Calculated properties

1. Yb₂Ni₄AsP₃ (Amm2, no. 38): HISS D(E) averaged from about 0.4 eV below to about 0.4 eV above E_F 0.300 states/eV per atom, energy of mixing ΔE_mix (reference states: YbNi₂P₂ and YbNi₂As₂, both in space group I4/mmm) 3.884 meV per atom
2. CuBi, Sb substituting for Bi (11-fold site) in a sheet, 1 in 16: vdW-DF3-opt1 (remark: doubtful) D(E) averaged from about 0.4 eV below to about 0.4 eV above E_F 0.344 states/eV per atom
3. HfFe5B2 (Immm): DFT-r2SCAN D(E) averaged from about 0.4 eV below to about 0.4 eV above E_F 0.383 states/eV per atom, spin polarization near the Fermi level -2.79 %, maximum local spin moment 2.445 μB
4. Ag₅Sn (R32, no. 155): DFT-HSE06 D(E) averaged from about 0.4 eV below to about 0.4 eV above E_F 0.247 states/eV per atom
5. CuInTe2 (R3m), neutral Te vacancy (next to 3 Cu and 1 In), 28-atom cell: DFT-r2SCAN D(E) averaged from about 0.4 eV below to about 0.4 eV above E_F 0.101 states/eV per atom
6. MgAuCu₂ (I4/mmm, no. 139), Pd at the Au position (Pd(Au)), 11.1% Pd: DFT-PBEsol D(E) averaged from about 0.4 eV below to about 0.4 eV above E_F 0.297 states/eV per atom
7. Cu₂GeTe₃ (Cm, no. 8), Be at the Ge position (Be(Ge)), 1 in 5: DFT-HSE06 D(E) averaged from about 0.4 eV below to about 0.4 eV above E_F 0.223 states/eV per atom
8. B2 PdCu, Ge at the Pd position (Ge(Pd)), 1 in 16: DFT-PBEsol (remark: doubtful) D(E) averaged from about 0.4 eV below to about 0.4 eV above E_F 0.682 states/eV per atom